Simulation summary

Q: What does HSE06 (relaxed in HSE06) give for an O vacancy holding one H in amorphous In-Sn oxide (In:Sn = 9:1) (mean over sites) (remark: a learned potential made the glass; not checked against measurements)?
A: The reaction energy (eV/H) for vacancy filling from gaseous H2, empty q = 0, filled q = +1, Fermi level pinned at the CBM, negative = favorable is -0.72 eV and the reaction energy (eV/H) for vacancy filling from gaseous H2, empty q = +2, filled q = +1, Fermi level pinned at the CBM, negative = favorable is 0.12 eV.